Computed values

## Ru3OsGa4Al4 in P4mm
r2SCAN results
modulus of rigidity: 131 GPa
modulus of elasticity: 318 GPa

## GePtTe in P2₁3, no. 198
r²SCAN+rVV10 results
modulus of rigidity: 76 GPa
modulus of elasticity: 191 GPa

## magnesium hafnium nitride (MgHf₆N₈) in Fm3̄m, no. 225
r2SCAN results
modulus of rigidity: 189 GPa
modulus of elasticity: 455 GPa

## beryllium scandium titanium oxide (BeSc₂TiO₆) in Pnma, no. 62
r2SCAN results
modulus of rigidity: 97 GPa
modulus of elasticity: 249 GPa

## FeN₁₃Si₄Ti₄W₂ in P2₁/m, no. 11
r2SCAN results
modulus of rigidity: 88 GPa
modulus of elasticity: 213 GPa

## Nb2V4O9 in P-1
r²SCAN+U results
modulus of rigidity: 74 GPa
modulus of elasticity: 194 GPa

## platinum tin sulfide (PtSnS) in R3, no. 146
r2SCAN results
modulus of rigidity: 62 GPa
modulus of elasticity: 160 GPa

## indium vanadium oxide (InVO₄) in Cmcm, no. 63
r²SCAN+U results
modulus of rigidity: 45 GPa
modulus of elasticity: 115 GPa

## scandium oxide (Sc₄O₃) in Cmmm, no. 65
PBEsol results
modulus of rigidity: 85 GPa
modulus of elasticity: 216 GPa

## Ge₃Ir₂S₃ in R3̄, no. 148
r²SCAN+rVV10 results
modulus of rigidity: 87 GPa
modulus of elasticity: 214 GPa

## Ag₃F₇Ge in Cm, no. 8
r2SCAN results
modulus of rigidity: 8 GPa
modulus of elasticity: 23 GPa

## Sc₄Hf₂Tc₃Al₃ intermetallic in P4/mmm, no. 123
r2SCAN results
modulus of rigidity: 56 GPa
modulus of elasticity: 143 GPa